First-principles data

Crystal & Case & Theory & Remark & Arrhenius activation energy of molecular desorption (250 °C) [eV] & Log10 of the prefactor of molecular desorption in s⁻¹ (250 °C) & Log10 of the rate constant of molecular desorption in s⁻¹ (150 °C) & Log10 of the rate constant of molecular desorption in s⁻¹ (250 °C) & Log10 of the rate constant of molecular desorption in s⁻¹ (350 °C) \\
\hline
a-SiO2 (4.1 OH/nm²) & HfI4 adsorbed on a full inhibitor layer of bis(dimethylamino)dimethylsilane (bound by SiMe2(NMe2)2 + H* → SiC4H12N* + C2H7N; 2.1 per nm²), less one molecule per cell,, A = 1.45 nm² per cell & transition-state theory on r2SCAN+rVV10 & not checked against measurements; one patch of a glass that a learned potential made; the reference layer relaxed to a lower form; the slab has a lower form; with estimated vibrations & 0.86 & 18.4 & 8.1 & 10.1 & 11.4 \\